Calculated properties

According to r2SCAN, BaCoH6Li (R3m, no. 160) has a net spin moment of 0.00 μB/atom.
At the r2SCAN level, Cl6CuHoSn (R-3, no. 148) (remark: 4f moments left out) shows a net spin moment of 0.00 μB/atom.